{"compound": "Ta₂CoP", "space_group": "Amm2", "method": "DFT (r2SCAN)", "Fermi-level density of states [per eV per atom]": 0.80}
{"compound": "Pd₃AuSn", "space_group": "Cmcm", "method": "DFT (r2SCAN)", "4d-projected electron count per Pd site in the occupied bands": 9.4, "centroid of the occupied Pd 4d PDOS (E_F = 0) [eV]": -2.65, "5d-projected electron count per Au site in the occupied bands": 9.7, "centroid of the occupied Au 5d PDOS (E_F = 0) [eV]": -4.51, "5s-projected electron count per Sn site in the occupied bands": 1.4, "centroid of the occupied Sn 5s PDOS (E_F = 0) [eV]": -7.81}
{"compound": "TeS", "space_group": "P2₁2₁2₁", "method": "r2SCAN+rVV10", "electron effective mass along c [m₀]": 0.31, "electron mass parallel to the a-axis [m₀]": 1.3, "electron effective mass m_e* along the b direction [m₀]": 7.1}
{"compound": "CaNiO₃", "space_group": "I4/mcm", "method": "r2SCAN+U", "formation energy [eV/atom]": -1.74}
{"compound": "TlPSeS₂", "space_group": "Immm", "method": "r2SCAN+rVV10", "energy above hull (E_hull) [meV atom⁻¹]": 7, "cohesive energy (E_coh) [eV/atom]": 3.31, "D_calc [g/cm³]": 4.99, "formation energy per atom including spin-orbit coupling [eV/atom]": -0.325}
{"compound": "CaLa₂BiN", "space_group": "P4/mmm", "method": "r2SCAN+rVV10", "CIELAB lightness": 49, "a*": 2, "CIELAB yellow-blue coordinate b*": -22, "CIE 1976 a,b chroma": 22}
{"compound": "Ti₆GeSi₂", "space_group": "P6̄2m", "method": "DFT (r2SCAN)", "unscreened Drude plasma frequency ħω_p [eV]": 2.71, "minimum unscreened ħω_p over polarizations [eV]": 1.68, "lowest plasmon frequency [eV]": 18.11, "LSPR quality factor −ε′/ε″ (λ = 633 nm)": 0.34, "solar absorptance of an opaque sample [%]": 45, "visible light transmittance of a 10 nm film [%]": 33}
{"compound": "Ce2Rh2Ga", "space_group": "P-1", "method": "DFT (r2SCAN)", "net spin moment [Bohr magnetons per atom]": 0.00}
{"compound": "TiNi3-type ThPd₃", "space_group": "P6₃/mmc", "method": "DFT (r2SCAN)", "real part of the relative permittivity at 633 nm": 16, "imaginary part of the dielectric function at 633 nm": 17}
{"compound": "BaAu₃Zn₂", "space_group": "Cmcm", "method": "DFT (r2SCAN)", "calculated fundamental gap including spin–orbit effects [eV]": 0.00}
{"compound": "L12 YbPd₃", "method": "DFT (r2SCAN)", "formation energy [eV/atom]": -0.73}
{"compound": "WMo₁₅", "space_group": "Cmmm", "method": "DFT (r2SCAN)", "450 nm reflectance [%]": 60, "550 nm reflectance [%]": 59, "633 nm reflectance [%]": 59, "650 nm reflectance [%]": 59}
{"compound": "Sc₆GeAs₃S₂", "space_group": "C2/m", "method": "DFT (r2SCAN)", "bulk modulus B_0 [GPa]": 92}
{"compound": "NbCoAs₂", "space_group": "Pnma", "method": "DFT (r2SCAN)", "Fermi-level density of states [per eV per atom]": 0.50}
{"compound": "RhPd₅Sn₂", "space_group": "Pbam", "method": "DFT (r2SCAN)", "main component V_zz of the EFG tensor at Rh [×10²¹ V/m²]": -4.85, "(V_xx − V_yy)/V_zz at the Rh site": 0.50, "main component V_zz of the EFG tensor at Sn [×10²¹ V/m²]": 1.84, "(V_xx − V_yy)/V_zz at the Sn site": 0.11}
{"compound": "Y₂Ir₂Al", "space_group": "C2/c", "method": "DFT (r2SCAN)", "density of states at the Fermi level with spin-orbit coupling [per eV per atom]": 0.56, "cohesive energy with SOC [eV/atom]": 5.89}